DFT results

| crystal | symmetry | method | remark | energy of mixing from Nb5Au and Ta5Au in the Cmmm structure [meV/atom] |
|---|---|---|---|---|
| Ta₃Nb₂Au | Cmmm, #65 | optB88-vdW | doubtful: it includes the strain energy of another functional's geometry | -13.12 |